Simulation summary

We ran r²SCAN on GaV4MgC2 in P-6m2 and found that its mean interband ε2 from 800 to 2500 nm is 36.
We ran r²SCAN+rVV10 on In2MgI6 in R3 and found that its energy above hull is 51 meV/atom, its cohesive energy is 2.51 eV/atom, its density is 4.68 g/cm³ and its formation energy with spin-orbit coupling is -0.734 eV/atom.
We ran r²SCAN on GaAu2AgBa in I-4m2 and found that its reflectance (450 nm) is 55 %, its reflectance (550 nm) is 64 %, its reflectance (633 nm) is 64 % and its reflectance (650 nm) is 66 %.
We ran r²SCAN+rVV10 shifted to the HSE06 gap on C12H18O5 in Pc and found that its refractive index at 589 nm (along b) is 1.58, its refractive index at 589 nm (at 16° from a) is 1.59 and its refractive index at 589 nm (at 23° from c) is 1.67.
We ran r²SCAN on Pd4Sr3Ge4 in I-43m and found that its wavelength (dip in reflectance) is 650 nm and its reflectance (dip in reflectance) is 51 %.
We ran r²SCAN on Zn6IrSr2 in P-3m1 and found that its unscreened plasma energy of free electrons is 4.26 eV, its least unscreened plasma energy over polarisations is 4.16 eV, its lowest plasmon is 11.42 eV, its plasmonic quality −ε1/ε2 at 633 nm is 0.39, its sunlight absorbed by an opaque piece is 33 % and its daylight through a 10 nm film is 27 %.
When MnVZr in Amm2 is calculated with r²SCAN, the plasma frequency is 1.44 eV, the rms Fermi velocity is 1.17 ×10⁵ m/s, the resistivity times mean free path is 30.7 ×10⁻¹⁶ Ω m², the lowest plasma frequency is 1.22 eV, the highest plasma frequency is 1.55 eV and the resistivity times mean free path along best axis is 27.6 ×10⁻¹⁶ Ω m².
When InNi2CoN in P4/mmm is calculated with r²SCAN, the log moment slope with log volume is 1.69 and the hydrostatic bulk modulus is 197 GPa.